Calculated properties

At the r2SCAN+rVV10 level, the etch step (*Ge)2Ge(OH)2 + H2O(g) + NH3(g) → (*Ge)Ge(OH)3 + *GeH + NH3(g) (H2O breaking the Ge-Ge back bond, with NH3 as the proton's relay; once the site has reacted with 1 H2O) on Ge(100)-2×1 with the dangling bond of every dimer atom saturated by one H (1.28 nm² cell) (remark: its k-points omit Γ, so the gap may be too wide) shows an energy of the highest occupied state of the initial slab, referenced to vacuum of -4.95 eV, an E_LUMO (slab, before reaction, vs. vacuum) of -3.51 eV, an E_HOMO − E_vac of the slab (after the step, any gaseous product desorbed) of -5.03 eV and an E_LUMO − E_vac of the slab (after the step, any gaseous product desorbed) of -3.56 eV.
According to r2SCAN+rVV10, the etch step (*O)3SiH + HF(g) + H2O(g) → (*O)2SiHF + *OH + H2O(g) (HF breaking the Si-O back bond, with H2O as the proton's relay) on α-cristobalite SiO2(101) with 4.9 Si-H per nm² (1.63 nm² cell) has an energy of the highest occupied state of the initial slab, referenced to vacuum of -8.13 eV, an E_LUMO (slab, before reaction, vs. vacuum) of -0.74 eV and a change in the slab's outward dipole per simulation cell on going from the unreacted surface to the saddle point of -0.04 e Å.
According to r2SCAN+rVV10, the reaction N-SiHCl2* + N → N-SiCl2* + NH (hydrogen abstraction by a radical; following N-H* + SiHCl3 → N-SiHCl2* + HCl; the grafted Si is bonded to one NH of the surface) on β-phase Si3N4(0001) at coverages of 6.0 NH2 nm⁻² and 6.0 NH nm⁻² (1.50 nm² cell) has an energy of the slab's highest occupied state with respect to vacuum prior to reaction of -4.84 eV, a pre-reaction slab LUMO (vs. vacuum) of -0.80 eV and a μ_z(TS) − μ_z(initial surface) per cell with z pointing out of the surface of -0.10 e Å.
At the r2SCAN+rVV10 level, the reaction N2H4 → NHNH2* + H* (dissociative adsorption) on bare (-111) surface of monoclinic ZrO2 (1.33 nm² cell) shows an energy of the slab's highest occupied state with respect to vacuum prior to reaction of -6.88 eV, a pre-reaction slab LUMO (vs. vacuum) of -2.72 eV and a μ_z(TS) − μ_z(initial surface) per cell with z pointing out of the surface of 0.47 e Å.
According to r2SCAN+rVV10, the reaction SiMe3(NHSiMe3) → SiMe3* + NHSiMe3* (dissociative adsorption) on bare (-111) surface of monoclinic HfO2 (1.31 nm² cell) has an energy of the slab's highest occupied state with respect to vacuum prior to reaction of -6.86 eV, a pre-reaction slab LUMO (vs. vacuum) of -2.34 eV and a μ_z(TS) − μ_z(initial surface) per cell with z pointing out of the surface of 0.20 e Å.
According to r2SCAN+rVV10, the reaction Si3H8(g) → Si2H5* + SiH3* (dissociative adsorption; Si2H5 goes to the Si adatom and SiH3 to the Si rest atom) at an adatom and the nearest rest atom (bare Si and bare Si) on clean adatom-reconstructed Si(111)-2×2 (1.54 nm² cell) (remark: its k-points omit Γ, so the gap may be too wide) has an energy of the slab's highest occupied state with respect to vacuum prior to reaction of -5.13 eV and a pre-reaction slab LUMO (vs. vacuum) of -4.34 eV.
According to r2SCAN+rVV10, the etch step (*Ge)(*Si)GeH2 + H(g) → (*Ge)GeH3 + *Si• (H• breaking the Ge-Si back bond, from the Ge side; once the site has reacted with 1 H2) on hydrogen-passivated Si0.5Ge0.5(100)-2×1 surface with a single H bonded to every dimer atom (at a site with one Ge that starts bonded to H at 1.53, H at 1.54, Si at 2.39 and Ge at 2.43 Å, whose 2.39 Å bond breaks, 1.22 nm² cell) (remark: its k-points omit Γ, so the gap may be too wide; one random arrangement of the alloy) has an energy of the highest occupied state of the initial slab, referenced to vacuum of -5.07 eV and an E_LUMO (slab, before reaction, vs. vacuum) of -3.31 eV.
At the r2SCAN+rVV10 level, the reaction N-H* + AlMe3 → N-AlMe2* + CH4 (first ligand exchange) on GaN(10-10) passivated with one NH2 group per top-layer Ga and one H atom per top-layer N (0.99 nm² cell) shows an energy of the slab's highest occupied state with respect to vacuum prior to reaction of -5.08 eV, a pre-reaction slab LUMO (vs. vacuum) of -2.52 eV, an E_HOMO − E_vac of the slab after the reaction step with any gaseous product removed of -5.57 eV and an E_LUMO of the reacted slab vs. vacuum (any gas-phase product removed) of -3.29 eV.
According to r2SCAN+rVV10, the etch step *NH + HF(g) → F (held as an anion, near the surface but with no covalent bond to it) + *NH-H (HF splitting its H-F bond) on AlN(10-10) with all top-layer Al and N atoms singly terminated by NH2 and H, respectively (0.93 nm² cell) has an energy of the highest occupied state of the initial slab, referenced to vacuum of -5.28 eV and an E_LUMO (slab, before reaction, vs. vacuum) of -1.14 eV.
At the r2SCAN+rVV10 level, the reaction O-H* + SiMe(OMe)3 → O-SiMe(OMe)2* + MeOH (first ligand exchange) on hydroxylated α-Al2O3(0001) surface bearing 15.3 bridging OH per nm² (1.37 nm² cell) shows an energy of the slab's highest occupied state with respect to vacuum prior to reaction of -5.57 eV, a pre-reaction slab LUMO (vs. vacuum) of -0.60 eV, an E_HOMO − E_vac of the slab after the reaction step with any gaseous product removed of -5.39 eV and an E_LUMO of the reacted slab vs. vacuum (any gas-phase product removed) of -0.47 eV.
At the r2SCAN+rVV10 level, the etch step *ZnF2 + HF(g) → *ZnF2-F + H (on 1 O), where F is shared with Zn and Zn (HF splitting its H-F bond) on fluorinated w-ZnO(0001) bearing 5.6 bridging F per nm² (1.08 nm² cell) (remark: the polar slab has an unscreened field) shows an energy of the highest occupied state of the initial slab, referenced to vacuum of -6.81 eV, an E_LUMO (slab, before reaction, vs. vacuum) of -5.22 eV, an E_HOMO − E_vac of the slab (after the step, any gaseous product desorbed) of -6.92 eV and an E_LUMO − E_vac of the slab (after the step, any gaseous product desorbed) of -5.30 eV.